Computed values

According to PET-OMAD-S (machine-learned potential), HfZrN2 in P4/mmm has a bulk modulus of 255 GPa.

As measured, Fe (Fm-3m) has a bulk modulus of 127 GPa (fcc, zero-pressure term of linear pressure fit, synchrotron X-ray diffraction). At the PET-OMat-S (machine-learned potential) level, austenite (elemental iron) (remark: not the ground state) shows a bulk modulus of 106 GPa.